First-principles data

According to hybrid DFT (HSE06), C on O's site next to Sr on Hf's site in monoclinic HfO2 (P21/c) (charge -1, spin 1/2, on the O site with 3 Hf at a mean 2.08 Å, about C1 symmetry, nucleus: O with 3 Hf at 2.06 to 2.09 Å, 2.75 Å from the atom with the most spin) has an isotropic hyperfine interaction with the oxygen-17 nucleus of -14.2 MHz, an anisotropic part b of the ¹⁷O hyperfine interaction (A∥ = a_iso + 2b) of -4.76 MHz, an e²qQ/h for ¹⁷O of 1.05 MHz, a quadrupolar asymmetry parameter η_Q of 0.89, a spin density integrated over the atom's Voronoi cell of 0.031 electrons and an atomic s spin population ρ_s (PAW sphere) of 0.002 electrons.
At the DFT-PBEsol level, the band of the skeletal bend at C bonded to two C and three Ru (one mode per cell) at the reacting site after the step RuCp2 → C10H9Ru* + H* (RuCp2 dissociates at a C-H bond of a ring) on Ru(0001) with hcp-site O at one-quarter-monolayer coverage in a (2×2) arrangement (cell area 1.0 nm²) (remark: not checked against measurements; the product may have lower forms) shows an I_IR per cell (E ⊥ surface) of 0.0 km/mol.
According to HSE06 on r2SCAN geometries, an In atom (bonded to 5 O; 3.95 Å from the defect) at an O vacancy (charge 0; the missing O was bonded to 2 In and 1 Ga; nearest metals In at 1.7 Å, Ga at 1.8 Å, In at 2.6 Å, Zn at 3.7 Å and Ga at 3.8 Å) in a-InGaZnO (In:Ga:Zn = 10:1:1) (remark: such values missed their lab check, which had only other elements; a learned potential made the glass) has a ¹¹⁵In quadrupolar coupling constant C_Q of -199 MHz.
At the HSE06 + transition-state theory with r2SCAN prefactors level, oxygen vacancy in amorphous indium–gallium oxide (In:Ga atomic ratio 1:1) (site-averaged) (remark: a learned potential made the glass; not checked against measurements) shows a log₁₀ Γ_v (Γ_v in s⁻¹), minimum-barrier vacancy hop, charge +2, T = 100 °C of 3.5.
According to DFT (r2SCAN), the V_Si–Ar complex in zirconium disilicide (Cmcm, No. 63) (lowest-energy Si site, Ar coordinated by 12 Si and 4 Zr) (remark: rough, from a coarse k-mesh) has a V_rel of 14.0 Å^3.
According to r2SCAN on r2SCAN+rVV10 geometries, a C atom (in C9H17N2Zr; bonded to 3 H and N; one of 4 alike) of the adsorbed product of the step ZrCp(NMe2)3 → Zr(C5H5)(NMe2)2* + NMe2* on bare Ge(100) slab with p(2×2) dimer buckling (at a coverage of 0.78/nm²) (remark: the product may have lower forms) has a ground-state QTAIM charge of C of 0.39 e, a Bader charge on C in the core-hole state, including the charge of the hole of -0.79 e, a number of electrons gained by the adsorbate on core-hole formation from Bader analysis, which overestimates the charge transfer of 0.25 and a max–min spread in initial-state C 1s chemical shifts among like atoms of 0.25 eV.
At the HSE06 ΔSCF on r2SCAN geometries level, an In atom (with a share of the trapped electrons; neighbours O at 2.10, 2.17, 2.27 and 2.37 Å; nearest metal In at 2.97 Å; 1.59 Å from the defect) at an O vacancy with one H 4.1 Å away (charge -1; as H on metal; the missing O was bonded to 1 In and 2 Ga; the metals nearest to the vacant site are In at 1.6 Å, In at 1.6 Å, In at 2.9 Å, In at 3.2 Å and Ga at 3.5 Å) in non-crystalline In-Ga oxide of metal composition In:Ga = 2:1 (remark: not checked against measurements; a learned potential made the glass; metals trap two of the electrons, and in HSE06 such forms are almost never as stable as charge +1; without the cell's charged background, about 0.2 eV higher per unit of positive charge) shows an In 3d chemical shift in binding energy, referenced to the average of all In sites in the defect-free film of -0.32 eV.
According to RPBE//r2SCAN+rVV10, the etch step (*C)3CH + O(g) → (*C)3C• + OH(g) (O• taking H) on diamond(111), with one H on each top C atom (0.88 nm² cell) (remark: r2SCAN+rVV10 missed its lab check on barriers; a spin crossing wasn't calculated; no saddle was found; other bonds change too; semilocal DFT tends to lower or remove radicals' barriers; the barrier from the intact adsorbed state is unknown) has an overall barrier including desorption (largest rise from any state to a later one) of 3.69 eV.
At the r2SCAN+rVV10 level, the reaction O-Sb(OEt)2* + Sb(SiMe3)3 → O-Sb(OEt)(Sb(SiMe3)2)* + SiMe3(OEt) (ligand swap with a co-reactant; following O-H* + Sb(OEt)3 → O-Sb(OEt)2* + EtOH; the grafted Sb is bonded to one O of the surface) on low-cristobalite SiO₂(101) with 4.9 single silanol groups per square nanometre (1.63 nm² surface cell) shows a d(Sb-Sb) of the new bond, product of 2.82 Å.
According to PBEsol ΔSCF on r2SCAN+rVV10 geometries, an Al atom (in CH3AlCl; bonded to C and Cl, and to Br of the surface) of reacted AlMe2Cl (split into CH3AlBrCl (with Br from the slab, with no bond to the surface) and CH3 (on Si)) on Si(100)-(2×1), with one Br on each dimer atom (coverage 0.85 per nm²) (remark: not checked against measurements; other products may be lower) has an Al 2p3/2 BE shift from the vapor-phase Me2AlCl value for Al with bonds to 2 C and Cl of -1.02 eV.
At the r2SCAN+rVV10 level, one Ne atom in amorphous Ga2O3 (at one cell's bottleneck, in a ring of 5 Ga and 5 O atoms, centred 1.52 Å from the nearest atom of the undisturbed glass, closest contact Ne to O 2.22 Å) (remark: not checked against measurements; a learned potential made the glass; bonds of the glass change) shows a permeation barrier (highest point on the lowest-barrier path through the glass, relative to the free gas) of 2.30 eV, an overall diffusion barrier along the optimal minimum-energy path (MEP) through the glass, referenced to the lowest-energy site of 2.41 eV and a ZPE correction to the permeation barrier of 0.04 eV.
At the r2SCAN+rVV10 level, monolayer Ga₂S₂Se in the α-In₂Se₃ structure with atomic sequence S–Ga–Se–Ga–S from bottom to top (homogeneous switching at fixed lattice constants, s = 0 with the fourfold metal on the lower side and the sixfold on the upper, s the path length over all atoms) (remark: not checked against measurements) shows a change in electrostatic potential from the vacuum below to the vacuum above at s = 0.31 Å along the path of -1.42 V, a change in electrostatic potential from the vacuum below to the vacuum above at s = 0.54 Å along the path of -1.34 V, a change in electrostatic potential from the vacuum below to the vacuum above at s = 0.82 Å along the path of -1.18 V, a change in electrostatic potential from the vacuum below to the vacuum above at s = 1.1 Å along the path of -0.94 V, a change in electrostatic potential from the vacuum below to the vacuum above at s = 1.4 Å along the path of -0.65 V and a change in electrostatic potential from the vacuum below to the vacuum above at s = 1.61 Å along the path of -0.45 V.
At the r2SCAN-D4//ωB97X-D3(BJ) level, the reactant complex of the gas-phase ligand exchange InH2(CH3) + AlH3 → InH3 + AlH2(CH3) (singlet) (remark: not checked against measurements) shows a relative enthalpy at 298 K (vs. separated reactants) of -130.7 kJ/mol.
At the DD-RSH-CAM level, a nitrogen atom occupying a phosphorus lattice site (N_P) in ordered Ga₀.₂₅Al₀.₇₅P (P-43m, No. 215) (atomically ordered alloy) shows an only stable charge state of 0.00 e.
According to ωB97M-V//r2SCAN+rVV10, the reaction CH3* → CH2* + H* (decomposition of an adsorbed fragment; the group's H moves to a surface As atom that is bonded to its site, and its C atom bonds to a surface In atom that is two bonds from its site) at two bonded surface atoms (In-CH3 and As-H) on otherwise clean InAs(110) (1.57 nm² cell) (remark: not checked against measurements) has a reaction energy, E(products) − E(reactants) of 1.90 eV.
According to ωB97M-V/SMD//B3LYP-D4, the scission by HF(aq) with H₃PO₄(aq) of the Si–N bond in the Si(NH₂)(OH)₂-NHSiH₃ cluster model of SiN_x (extra explicit H2O: 3, etchant: 1 mol/L, preassociated, mechanism: associative) (remark: this method missed its lab check) has an electronic energy of INT3 (adduct) relative to the separated reactants of -159.6 kJ/mol, an electronic energy of the fourth TS, with 3 H atoms transferred, relative to separated reactants of -102.8 kJ/mol, an electronic energy ΔE of the fourth reaction intermediate (adduct) referenced to infinitely separated reactants of -106.5 kJ/mol, an electronic energy of TS5 (Si–O bond cleavage) relative to the separated reactants of -91.1 kJ/mol, a relative electronic energy of adduct IM5 (separated reactants as zero) of -146.1 kJ/mol and an electronic energy of the post-reactive complex measured from the reactants at infinite separation of -174.0 kJ/mol.
According to ωB97M-V//ωB97X-D3(BJ), gaseous Pt(C2Me2)(CO)2 (name: (2-butyne)dicarbonylplatinum) has a change in cation energy upon geometry optimization from the neutral structure of -0.29 eV.
At the r2SCAN+rVV10 level, Al₀.₆₇Sc₀.₃₃N in the NaCl (B1) structure containing 4.17% calcium and 4.17% titanium on the metal sites (fully relaxed, single Al₂₈Sc₁₆Ti₂Ca₂N₄₈ SQS) shows an effective coordination number of titanium of 5.7, a mean bond length at Ti sites of 2.071 Å, an effective coordination number of nitrogen of 5.7 and a mean bond length at N sites of 2.109 Å.
According to DFT (r2SCAN), a Zn atom (bonded to 4 O; 3.04 Å from the defect) at an O vacancy holding two H (charge +2; as one H on metal and a hydroxyl; the missing O was bonded to 4 Zn; nearest metals Zn at 1.9 Å, Zn at 1.9 Å, Zn at 2.3 Å, Zn at 2.9 Å and Zn at 3.1 Å) in non-crystalline Ga-Zn oxide of metal composition Ga:Zn = 1:5 (remark: not checked against measurements; a learned potential made the glass; without the cell's charged background, about 0.2 eV higher per unit of positive charge; with the core hole its sign may differ) has an initial-state Zn 1s binding energy relative to the average for zinc in the defect-free film of 0.52 eV and a Zn 1s binding energy shift in the initial-state approximation, relative to the same atom without the defect of -0.04 eV.
According to DFT (r2SCAN), Al on La's site next to N on O's site in hexagonal La2O3 (P-3m1) (in its lowest form at each charge) (remark: the supercell may bias an open shell's anisotropy; not checked against measurements) has a strain derivative of the defect formation energy, dE_f/dε, for biaxial tension in the (001) plane, q = +2, E_F at the VBM of 175 meV/%, a dE_f/dε for uniaxial stress ∥ [100] (ε > 0 in tension, q = +2, E_F = E_VBM, min. over orientations) of -41 meV/% and a formation energy change per unit tensile strain under [100] uniaxial stress, highest value over orientations, q = +2, E_F at the valence band maximum of 89 meV/%.
According to RPBE on r2SCAN+rVV10 geometries, a shorted capacitor of tetragonal (P4mm) PbZr0.5Ti0.5O3 (001) between Ni-ended NiAl(001) electrodes (16 cation planes thick, ending in (Zr,Ti)O2 below and PbO above, ordered alloy, CsCl-type NiAl strained to fit the film, abrupt single-domain model) (remark: not checked against measurements) has an E_up − E_down per unit area of -1.28 J/m².
According to HISS, Be on Ga's site next to Zn on Ga's site in wurtzite GaN (P63mc) (net spin 1 μB at charge -1 and 0 μB at charge -2) (remark: the pair isn't bound at some charges; such values missed their lab check) has a FWHM at 0 K of the luminescence from electron capture by a centre of charge -1 of 0.49 eV and a luminescence band width at 0 K for capture of a hole by the defect with charge -2 of 0.36 eV.
According to rev-vdW-DF2//r2SCAN+rVV10, the reaction Y* + CF3COOH(g) → Y(CF3COO)* + H* (on O) at a top Y atom (originally bonded to 5 O) on Y₂O₃ (bixbyite), (111) surface, no adsorbates (1.94 nm² surface cell) (remark: not checked against measurements; a state may be metastable) has a reaction energy of the ligand's uptake of -2.76 eV.
At the DFT (r2SCAN) level, an O atom (bonded to 2 Ga and 1 Zn; to 2 Ga and 2 Zn without the defect; 2.68 Å from the defect) at interstitial H (charge +1; as a hydroxyl; nearest metals Zn at 2.3 Å, Zn at 2.4 Å, Zn at 2.4 Å, Zn at 2.6 Å and Ga at 3.6 Å) in non-crystalline Ga-Zn oxide of metal composition Ga:Zn = 1:1 (remark: such values missed their lab check; a learned potential made the glass) shows an oxygen-17 quadrupolar coupling C_Q of 5.49 MHz and a η_Q of 0.43.